First-principles data

Task: estimate the HISS result for a film, in (100) orientation, of CaPd4In2 (thickness t ≈ 8 Å (ordered-cell indices), Ga substitution at the outermost In sites) (remark: doubtful).
Answer: density of states N(E) averaged over approximately E_F ± 0.2 eV 0.359 states/eV per atom

Task: estimate the DFT-PBEsol result for the point defect Ti_Mn in MnFeCo2Ni4 (C2/m, No. 12) (site fraction 1/4).
Answer: density of states N(E) averaged over approximately E_F ± 0.4 eV 1.076 states/eV per atom, DOS spin polarization near E_F -16.32 %, net spin magnetic moment per cell 38.18 μB and largest on-site spin moment 2.873 μB

Q: What does DFT-HSE06 give for the (100) surface of VRh (Cmmm, No. 65) (film 17.3 angstroms in thickness)?
A: The density of states N(E) averaged over approximately E_F ± 0.2 eV is 0.517 states/eV per atom.

Task: estimate the DFT-PBEsol result for Ba2CN2BrI (Cm, No. 8).
Answer: calculated maximum bandgap in the neighbourhood of the Fermi energy 3.850 eV and calculated E_LUMO − E_HOMO 3.850 eV